[r²SCAN] non-crystalline InGaZnO4 formed by cooling at 270 kelvin per picosecond, O atom (bonded to 1 In, 1 Ga and 1 Zn at 1.88 to 2.13 Å), defect-free, quenched sample 8 (remark: such values missed their lab check; a learned potential made the glass): ¹⁷O quadrupole coupling C_Q (eQV_zz/h) = 4.46 MHz, electric field gradient asymmetry parameter = 0.64
[r2SCAN+rVV10] (101)-oriented alpha-cristobalite SiO2 with 4.9 Q3 Si-OH surface sites per nm², band of the O-H stretch of hydrogen-bonded OH bonded to Si (one mode per cell) at the reacting site after the step Mo(CO)6 → Mo(CO)5* + CO, 1.6 nm² cell (remark: such values missed their lab check in r2SCAN+rVV10; the product may have lower forms): harmonic normal-mode frequency = 3715 cm^-1, harmonic frequency with H replaced by D = 2705 cm^-1
[r2SCAN-D4/SMD//B3LYP-D4 with 12 explicit outer waters] the aqueous equilibrium [MoO(OH)3(H2O)] + NH3 ⇌ [MoO(NH3)(OH)3(H2O)] (remark: not checked against measurements, and ωB97M-V/SMD's mean absolute error on binding constants is 1.8 log units): decadic logarithm of Keq at 25 °C = 2.6
[GGA-PBEsol] P42/nmc-phase Hf0.5Zr0.5O2 whose cation sites are 18.8% Gd and whose O sites are 4.69% vacant, the vacancies compensating the dopant, stress-free, one quasi-random Hf13Zr13Gd6O61 cell (remark: the same calculation in r2SCAN+rVV10 missed its lab check; the polar phase is strongly distorted; a more distorted form of the stress-free polar phase is lower; the tetragonal cell is distorted, and is tetragonal only on average; nearer to cubic than to tetragonal): energy difference from the polar Pca2_1 phase, E − E(Pca2_1) = -76.1 meV per formula unit
[rev-vdW-DF2 on r2SCAN+rVV10 geometries] single Sn atom on freestanding graphene with a V3 defect (remark: the same calculation in r2SCAN+rVV10 missed its lab check): E_sheet + E_free atom − E_sheet+atom at the most stable site = 4.45 eV, transition-state energy for penetration relative to the free atom = -3.45 eV, lowest-energy-site energy with respect to an adatom on the pristine monolayer = -3.98 eV, energy of the penetration transition state referenced to the adatom on the pristine sheet = -2.98 eV
[transition-state theory on r2SCAN+rVV10] bare Mo(110), reaction C2H5S* → C2H5* + S* at a full inhibitor layer of diethyl sulfide (bound by Et2S → C2H5S* + C2H5*; 2.6 per nm²), 1.54 nm² cell (remark: this method missed its lab check on layers' densities and losses; other bonds change too; the products may lie far above their lowest places; the reference surface relaxed to a lower form): log10 kr (reverse reaction, kr in s⁻¹) at 250 °C = 3.7
[DD-RSH-CAM] diamond cubic Si, point defect K_Si: zero-phonon line for electron capture in charge state +1 = 0.60 eV, reorganization energy for electron capture by the q = +1 defect = 0.14 eV, mean energy of the phonons coupled to electron capture by a center of charge +1 = 30 meV, classical CC-diagram barrier to nonradiative electron trapping by a defect of charge +1 = 0.37 eV, Eem (radiative e⁻ capture, initial charge +1) = 0.46 eV, spectral width of the emission at room temperature (e⁻ capture, initial q = +1) = 0.21 eV
[rev-vdW-DF2] solid Al(py)Cl3, molecular crystal, space group P21/c, 4 formula units per primitive cell, hypothetical packing copied from the Ga analogue (remark: this method missed its lab check on differences between like compounds; this functional's sublimation energies depend on the pseudopotentials): sublimation energy excluding zero-point and thermal contributions = 115.5 kJ/mol, subl. enthalpy (298 K, ΔE_static − 2RT approximation) = 110.6 kJ/mol, energy required to separate the crystal into isolated molecules frozen at their crystal geometry = 123.4 kJ/mol, molecular relaxation energy (gas-phase minimum minus isolated molecule at its crystal geometry) = -7.9 kJ/mol
[GGA-PBEsol] Re diffusion along the Σ5 (210)[001] symmetric tilt grain boundary in fcc Ir (remark: the same calculation in r2SCAN missed its lab check): migration energy of the substitutional rhenium–iridium vacancy complex along [001] = 2.07 eV, migration energy of the substitutional rhenium–iridium vacancy complex along [1-20] = 2.23 eV, energy barrier for Re interstitial or interstitialcy migration along [001] = 1.68 eV, energy barrier for Re interstitial or interstitialcy migration along [1-20] = 1.93 eV
[r2SCAN on r2SCAN+rVV10 geometries] a-Al2O3 with OH coverage of 7.2 nm⁻², intact adsorbed H2O2, coverage 0.90 per nm² (remark: one small patch, and a learned potential made the glass; the surface is metastable, as it has a lower form): vacuum level with the adsorbate relative to that of the adsorbate-free surface = -0.11 eV
[GGA-PBEsol] rutile-phase TiO2, (001) film at -3% biaxial strain, space group P42/mnm, the ideal rutile cell's axes a ≤ b (remark: not checked against measurements): a-axis lattice constant = 4.455 Å, unit-cell edge length b = 4.455 Å, cell length c = 3.004 Å, unit-cell volume per formula unit (V/Z) = 29.81 Å^3
[DFT-LDA] Ruddlesden–Popper (RP) compound Ba3Sn2O7, stress-free (remark: not checked against measurements): energy relative to 2 perovskite BaSnO3 + 1 rock-salt BaO = -491.0 meV per formula unit
[one-shot HSE06 on r2SCAN+rVV10 orbitals and geometries] free-standing (110) slab of polar orthorhombic (Pca21) HfO2 with 8 cation layers, polar axis c, with 3 HF taken up on each face per 36 Å² cell (remark: not checked against measurements): surface energy γ (mean of both faces, relative to the crystal and free HF at 0 K) = -0.96 J/m^2, formation energy relative to monoclinic P21/c bulk and gas-phase HF at 0 K = -200.5 meV per cation, energy of the parent bulk crystal relative to the bulk monoclinic (P21/c) phase = 71.9 meV per cation, integral adsorption energy per HF, starting from the uncovered film (negative for exothermic uptake) = -1.996 eV
[transition-state theory on CCSD(T)//PBE0-D3(BJ)] gas-phase reaction SeEt2 + H2O → SeEt(OH) + C2H6 (remark: not checked against measurements; the barrier from the reactants' complex may be much higher): log10 of the pseudo-first-order rate constant in s⁻¹ at 100 Pa of co-reactant and 200 °C = -37.3, log10 of the pseudo-first-order rate constant in s⁻¹ at 100 Pa of co-reactant and 300 °C = -30.2, log10 of the pseudo-first-order rate constant in s⁻¹ at 100 Pa of co-reactant and 400 °C = -25.2
[r²SCAN] non-crystalline In–Ga–Zn oxide with [In]:[Ga]:[Zn] = 2:3:1, O atom (bonded to 1 In and 2 Ga; 2.60 Å from the defect) at an O vacancy (charge 0; the missing O was bonded to 1 In and 2 Ga; nearest metals Ga at 1.4 Å, Ga at 1.7 Å, In at 2.3 Å, Ga at 3.5 Å and Zn at 3.6 Å) (remark: not checked against measurements; a learned potential made the glass; with the core hole its sign may differ): initial-state O 1s core-level binding energy shift relative to the O average in the defect-free film = -0.42 eV, O 1s binding energy shift without final-state effects, relative to the same atom in the absence of the defect = 0.30 eV
[r2SCAN with HSE06 band edges] Al7BN8 [Cm, No. 8], point defect Hf_Al, an ordered alloy, on the 4b site with 4 N neighbours at a mean 1.90 Å (remark: a lower state may be missing; this method missed its lab check on levels): zero-phonon line energy E_ZPL for capture of a hole by the defect with charge 0 = 3.84 eV, relaxation energy for hole capture in charge state 0 = 1.18 eV, average phonon energy ⟨ħω⟩ for hole trapping at a defect of charge 0 = 79 meV, HR factor S, lower limit (h⁺ capture, charge state 0) = 14.9, classical NMP hole-capture barrier (initial charge state 0) = 1.50 eV, emission FWHM at room temperature for hole capture in charge state 0 = 0.76 eV
[RPBE-D3//r2SCAN+rVV10] Ru(EtCp)2 adsorbed on bare Si0.5Ge0.5(100), with buckled dimers (p(2×2)), coverage 0.82 per nm², intact (remark: the same calculation in r2SCAN+rVV10 missed its lab check; partly dissociated, with a bond stretched by over 18%; one random arrangement of the alloy): adsorption energy E_ads (negative = exothermic) = -0.92 eV
[HSE] wurtzite ZnO, point defect Pt_Zn, charge +1, spin 1/2, about Cs symmetry, nucleus: Zn with 4 O at 1.95 to 2.03 Å, 3.07 Å from the atom with the most spin (remark: rough, as it's sensitive to the k-mesh; the isotropic part lacks core polarization): ⁶⁷Zn isotropic hyperfine interaction A_iso = -5.20 MHz, b(⁶⁷Zn) (hyperfine convention A∥ = a + 2b) = 0.16 MHz
[RPBE + dilute-defect thermodynamics with r2SCAN vibrations] W [Im-3m, No. 229], point defect V_W (remark: the same calculation in r2SCAN missed its lab check on diffusion in compounds, but not in pure metals): log₁₀ of the thermal-equilibrium defect concentration at 400 °C, in defects per lattice site = -23.8
[B2GP-PLYP-D3(BJ)//ωB97X-D3(BJ)] gaseous RhO2, name: rhodium dioxide (remark: not checked against measurements; the double hybrid and the other functionals disagree): vertical ionization energy = 11.43 eV, AIE = 11.36 eV
[rev-vdW-DF2] reaction cyclo[C(CH3)(SiH2)CHCHCHCH]* → (MeCp)* + SiH2* on Sc/Si-terminated ScSi(010) (axes c < a < b) (remark: this method missed its lab check; the program warned about an electronic state): forward activation barrier from the adsorbed reactant = 0.38 eV
[r2SCAN+rVV10] amorphous sp²-bonded BN, reaction B-N + HF → B-F + H-N of one molecule with one B-N bond, at one 1.51 Å bond picked for a low product, with the attacked B bonded to 3 N, and the leaving N to 3 B at angles of 105° and 135° to the bond, in the product (remark: the glass is a bond-switching model; the molecule splits at another bond first): internuclear distance r between the attacked boron and the leaving nitrogen = 3.32 Å, B–F_mol distance at the attacked B = 1.35 Å, d(F_molecule–H_transferred) = 4.07 Å, distance between the leaving N and the transferred H = 1.01 Å
[rev-vdW-DF2] Ru–ligand bond scission in Ru(CH3CH(CH2)CH3)Cl3* giving RuCl3* + CH3CH(CH2)CH3* over Al-terminated RuAl(100): d(Ru–C) at the transition state for the bond being cleaved = 2.84 Å, abs(ν_imag) at the TS, rigid slab = 38 cm^-1, Q_ads^TS (Bader, net) = -2.95 e, zero-point vibrational energy correction to the forward reaction barrier = -0.06 eV
[DD-RSH-CAM] 3C-SiC [F-43m, No. 216], point defect Li_C: shortest Li–C bond length, q = +3 = 1.93 Å, distance of the Li atom from the lattice site, charge +3 = 1.74 Å, shortest Li–C bond length, q = +2 = 1.94 Å, distance of the Li atom from the lattice site, charge +2 = 1.70 Å, shortest Li–C bond length, q = +1 = 1.90 Å, distance of the Li atom from the lattice site, charge +1 = 1.75 Å